Calculated properties

According to LDA on r²SCAN+rVV10 geometries, a short-circuited IrAl/BaTiO3/IrAl (001) heterostructure with Ir-terminated IrAl and with BaTiO3 in the tetragonal P4mm phase (17 cation-containing layers, BaO facing the electrodes, IrAl of CsCl type strained into registry with the film, atomically abrupt, monodomain) (remark: the same calculation in r2SCAN+rVV10 missed its lab check; the electrode is strained by up to 6.2%; carriers spilled into the film in r2SCAN+rVV10, so barriers and fields reflect a pinned band edge, not the interface; includes any change in the interface's bonding) has a change in electron barrier height on polarisation reversal (pointing away from the electrode minus towards it) of -0.76 eV.

According to PBEsol with a finer k-mesh on r²SCAN+rVV10 geometries, a wurtzite Al0.75Sc0.25N(0001) capacitor with short-circuited Mo(110) electrodes (abrupt-interface single-domain slab with 8 cation planes, minority cations forming ordered zigzag chains, film lattice imposed in plane on bcc Mo) (remark: the same calculation in r2SCAN+rVV10 missed its lab check; the electrode is strained by up to 6.3%; includes any change in the interface's bonding) has a change in electron barrier height on polarisation reversal (pointing away from the electrode minus towards it) of -0.72 eV.

According to RPBE on r²SCAN+rVV10 geometries, a wurtzite AlN(0001) capacitor with short-circuited Mo(110) electrodes (12 cation layers thick, bcc Mo strained to match the film, abrupt interfaces, single domain) (remark: the same calculation in r2SCAN+rVV10 missed its lab check; includes any change in the interface's bonding) has a change in electron barrier height on polarisation reversal (pointing away from the electrode minus towards it) of -0.61 eV.

According to PBEsol with a finer k-mesh on r²SCAN+rVV10 geometries, a shorted capacitor of polar (Pca21) Hf0.5Zr0.5O2 (111) between Ru(0001) electrodes (6 cation planes thick, ordered alloy, hcp Ru strained to fit the film, abrupt single-domain model, polarization counted from cubic fluorite, with 1 O added for each outermost cation at its top interface, at the bottom electrode) (remark: the same calculation in r2SCAN+rVV10 missed its lab check; includes any change in the interface's bonding) has a change in electron barrier height on polarisation reversal (pointing away from the electrode minus towards it) of -0.16 eV.

At the PBEsol on r²SCAN+rVV10 geometries level, a short-circuited Pt(001)/PbTiO3(001)/Pt(001) capacitor with a tetragonal P4mm film (16 cation planes thick, ending in TiO2 below and PbO above, fcc Pt strained to fit the film, abrupt single-domain model, at the top electrode) (remark: the same calculation in r2SCAN+rVV10 missed its lab check; a band edge is near the Fermi level in r2SCAN+rVV10, so carriers may spill into the film; includes any change in the interface's bonding) shows a change in electron barrier height on polarisation reversal (pointing away from the electrode minus towards it) of 0.23 eV.

At the LDA on r²SCAN+rVV10 geometries level, a shorted capacitor of wurtzite Al0.67Sc0.33N (0001) on Pt(111) and under Ti-ended TiN(111) (8 cation planes thick, ordered alloy with zigzag chains of the rarer cation, fcc Pt and rock-salt TiN strained to fit the film, abrupt single-domain model, at the bottom electrode) (remark: the same calculation in r2SCAN+rVV10 missed its lab check; the top electrode is strained by up to 5.6%; includes any change in the interface's bonding) shows a change in electron barrier height on polarisation reversal (pointing away from the electrode minus towards it) of -0.34 eV.

At the LDA on r²SCAN+rVV10 geometries level, a (001)-oriented SrRuO3/P4mm-PbTiO3/SrRuO3 heterostructure with RuO2-terminated electrodes under short-circuit boundary conditions (single-domain PbO-terminated slab at -3% biaxial misfit strain, 17 cation layers thick, cubic perovskite SrRuO3 constrained to the slab's in-plane lattice, abrupt contacts) (remark: the same calculation in r2SCAN+rVV10 missed its lab check; sensitive to spin; carriers spilled into the film in r2SCAN+rVV10, so barriers and fields reflect a pinned band edge, not the interface; includes any change in the interface's bonding) shows a change in electron barrier height on polarisation reversal (pointing away from the electrode minus towards it) of 1.66 eV.

According to PBEsol with a finer k-mesh on r²SCAN+rVV10 geometries, a shorted capacitor of polar (Pca21) Hf0.5Zr0.5O2 (001) between Mo(110) electrodes (8 cation planes thick, ordered alloy, bcc Mo strained to fit the film, abrupt single-domain model, polarization counted from cubic fluorite, with Ti in place of all the outermost cations at its top interface, at the bottom electrode) (remark: the same calculation in r2SCAN+rVV10 missed its lab check; includes any change in the interface's bonding) has a change in electron barrier height on polarisation reversal (pointing away from the electrode minus towards it) of 0.22 eV.

At the PBEsol with a finer k-mesh on r²SCAN+rVV10 geometries level, an MFM capacitor at V = 0 (film: Pca21 Hf0.5Zr0.5O2 (001), both electrodes: Ir (110)) (ferroelectric: ordered alloy, 8 cation layers, single domain, electrodes: FCC Ir strained to the ferroelectric, interfaces: abrupt, polarization reference: cubic fluorite) (remark: the same calculation in r2SCAN+rVV10 missed its lab check; includes any change in the interface's bonding) shows a change in electron barrier height on polarisation reversal (pointing away from the electrode minus towards it) of -0.09 eV.

At the RPBE on r²SCAN+rVV10 geometries level, a shorted capacitor of wurtzite ZnO (0001) between Au(111) electrodes (8 cation planes thick, fcc Au strained to fit the film, abrupt single-domain model) (remark: the same calculation in r2SCAN+rVV10 missed its lab check; an electrode reconstructed; carriers spilled into the film in r2SCAN+rVV10, so barriers and fields reflect a pinned band edge, not the interface; includes any change in the interface's bonding) shows a change in electron barrier height on polarisation reversal (pointing away from the electrode minus towards it) of 0.49 eV.

According to PBEsol with a finer k-mesh on r²SCAN+rVV10 geometries, a wurtzite Al0.75Sc0.25N(0001) capacitor with short-circuited W(110) electrodes (abrupt-interface single-domain slab with 8 cation planes, minority cations forming ordered zigzag chains, film lattice imposed in plane on bcc W) (remark: the same calculation in r2SCAN+rVV10 missed its lab check; the electrode is strained by up to 6.7%; includes any change in the interface's bonding) has a change in electron barrier height on polarisation reversal (pointing away from the electrode minus towards it) of -0.79 eV.

At the PBEsol with a finer k-mesh on r²SCAN+rVV10 geometries level, a short-circuited Pt(001)/BaTiO3(001)/Pt(001) capacitor with a tetragonal P4mm film (25 cation planes thick, ending in TiO2, fcc Pt strained to fit the film, abrupt single-domain model) (remark: the same calculation in r2SCAN+rVV10 missed its lab check; carriers spilled into the film in r2SCAN+rVV10, so barriers and fields reflect a pinned band edge, not the interface; includes any change in the interface's bonding) shows a change in electron barrier height on polarisation reversal (pointing away from the electrode minus towards it) of 0.43 eV.

According to r²SCAN+rVV10, a shorted capacitor of polar (Pca21) HfO2 (111) between Mo-ended MoN(0001) electrodes (6 cation planes thick, NiAs-type MoN strained to fit the film, abrupt single-domain model, polarization counted from cubic fluorite) (remark: this method missed its lab check; the electrode is strained by up to 5.9%; includes any change in the interface's bonding) has a change in electron barrier height on polarisation reversal (pointing away from the electrode minus towards it) of 0.09 eV, a change in electron Schottky barrier height on polarization reversal, scaled to a thick film (P away from minus toward the electrode) of 0.10 eV and an effective screening length λ of 0.013 Å.

At the PBEsol with a finer k-mesh on r²SCAN+rVV10 geometries level, a shorted capacitor of tetragonal (P4mm) PbTiO3 (001) between Al(001) electrodes (17 cation planes thick, ending in TiO2, fcc Al strained to fit the film, abrupt single-domain model) (remark: the same calculation in r2SCAN+rVV10 missed its lab check; sensitive to the k-mesh; carriers spilled into the film in r2SCAN+rVV10, so barriers and fields reflect a pinned band edge, not the interface; includes any change in the interface's bonding) shows a change in electron barrier height on polarisation reversal (pointing away from the electrode minus towards it) of 0.29 eV.

At the RPBE on r²SCAN+rVV10 geometries level, a capacitor at V = 0 (film: wurtzite Al0.75Sc0.25N (0001), both electrodes: TaC (111) with C termination) (8-cation-layer film, minority cations ordered in zigzag chains, NaCl-type TaC electrodes strained to the film's lattice, monodomain, sharp interfaces) (remark: the same calculation in r2SCAN+rVV10 missed its lab check; includes any change in the interface's bonding) shows a change in electron barrier height on polarisation reversal (pointing away from the electrode minus towards it) of -0.70 eV.

At the r²SCAN+rVV10 level, a wurtzite-type AlN(0001) layer contacted on both sides by grounded VN(001) electrodes (tFE = 8 cation layers, VN (rock salt) strained to the FE, abrupt interfaces, single domain) (remark: this method missed its lab check; the electrode is strained by up to 7.3%; an electrode reconstructed; sensitive to spin; includes any change in the interface's bonding) shows a change in electron barrier height on polarisation reversal (pointing away from the electrode minus towards it) of -0.11 eV, a change in electron Schottky barrier height on polarization reversal, scaled to a thick film (P away from minus toward the electrode) of -0.11 eV and an effective screening length λ of -0.004 Å.

According to r²SCAN+rVV10, a capacitor at V = 0 (film: wurtzite ZnO (0001), both electrodes: NbN (111) with Nb termination) (8 cation layers thick, rock-salt NbN strained to match the film, single domain) (remark: this method missed its lab check; an interface reacted; carriers spilled into the film in r2SCAN+rVV10, so barriers and fields reflect a pinned band edge, not the interface; includes any change in the interface's bonding) has a change in electron barrier height on polarisation reversal (pointing away from the electrode minus towards it) of -1.00 eV, a change in electron Schottky barrier height on polarization reversal, scaled to a thick film (P away from minus toward the electrode) of -0.95 eV and an effective screening length λ of -0.049 Å.

According to PBEsol with a finer k-mesh on r²SCAN+rVV10 geometries, a (001)-oriented SrRuO3/P4mm-BaTiO3/SrRuO3 heterostructure with RuO2-terminated electrodes under short-circuit boundary conditions (25-cation-layer film, BaO termination, SrRuO3 (cubic perovskite) strained to the film lattice, abrupt monodomain model) (remark: the same calculation in r2SCAN+rVV10 missed its lab check; sensitive to spin; a band edge is near the Fermi level in r2SCAN+rVV10, so carriers may spill into the film; includes any change in the interface's bonding) has a change in electron barrier height on polarisation reversal (pointing away from the electrode minus towards it) of 0.81 eV.

According to LDA on r²SCAN+rVV10 geometries, a shorted capacitor of wurtzite Al0.67Sc0.33N (0001) between Ti-ended TiN(111) electrodes (8 cation planes thick, ordered alloy with zigzag chains of the rarer cation, rock-salt TiN strained to fit the film, abrupt single-domain model, with 2/3 N added for each outermost cation at its top interface, at the top electrode) (remark: the same calculation in r2SCAN+rVV10 missed its lab check; the electrode is strained by up to 5.6%; an electrode reconstructed; includes any change in the interface's bonding) has a change in electron barrier height on polarisation reversal (pointing away from the electrode minus towards it) of 0.18 eV.

According to RPBE on r²SCAN+rVV10 geometries, a shorted capacitor of polar (Pca21) Hf0.5Zr0.5O2 (001) between Ti-ended TiN(111) electrodes (8 cation planes thick, ordered alloy, rock-salt TiN strained to fit the film, abrupt single-domain model, polarization counted from cubic fluorite, with 1 O removed for each outermost cation at its top interface, at the bottom electrode) (remark: the same calculation in r2SCAN+rVV10 missed its lab check; a band edge is near the Fermi level in r2SCAN+rVV10, so carriers may spill into the film; includes any change in the interface's bonding) has a change in electron barrier height on polarisation reversal (pointing away from the electrode minus towards it) of 0.27 eV.

At the PBEsol on r²SCAN+rVV10 geometries level, a shorted MFM stack of NbN(110)/o-Hf0.5Zr0.5O2(001) (Pca21)/NbN(110) (8 cation layers, ordered alloy, rock-salt NbN strained to match the film, abrupt interfaces, single domain, polarization referenced to cubic fluorite) (remark: the same calculation in r2SCAN+rVV10 missed its lab check; includes any change in the interface's bonding) shows a change in electron barrier height on polarisation reversal (pointing away from the electrode minus towards it) of 1.23 eV.

At the LDA on r²SCAN+rVV10 geometries level, a capacitor at V = 0 (film: wurtzite Zn0.67Mg0.33O (0001), both electrodes: TaN (111) with N termination) (8-cation-layer film, minority cations ordered in zigzag chains, NaCl-type TaN electrodes strained to the film's lattice, monodomain, sharp interfaces) (remark: the same calculation in r2SCAN+rVV10 missed its lab check; an electrode reconstructed; sensitive to the k-mesh; carriers spilled into the film in r2SCAN+rVV10, so barriers and fields reflect a pinned band edge, not the interface; includes any change in the interface's bonding) shows a change in electron barrier height on polarisation reversal (pointing away from the electrode minus towards it) of -0.47 eV.

According to r²SCAN+rVV10, a wurtzite Al0.67Sc0.33N(0001) capacitor with short-circuited Pt(111) electrodes (8 cation planes thick, ordered alloy with zigzag chains of the rarer cation, fcc Pt strained to fit the film, abrupt single-domain model, with 1/3 N added for each outermost cation at its top interface, at the top electrode) (remark: this method missed its lab check; includes any change in the interface's bonding) has a change in electron barrier height on polarisation reversal (pointing away from the electrode minus towards it) of 0.09 eV, a change in electron Schottky barrier height on polarization reversal, scaled to a thick film (P away from minus toward the electrode) of 0.09 eV and an effective screening length λ of 0.004 Å.

According to PBEsol on r²SCAN+rVV10 geometries, a shorted capacitor of wurtzite Al0.67Sc0.33N (0001) on Pt(111) and under Al(111) (8 cation planes thick, ordered alloy with zigzag chains of the rarer cation, fcc Pt and fcc Al strained to fit the film, abrupt single-domain model, at the top electrode) (remark: the same calculation in r2SCAN+rVV10 missed its lab check; an electrode reconstructed; includes any change in the interface's bonding) has a change in electron barrier height on polarisation reversal (pointing away from the electrode minus towards it) of 0.09 eV.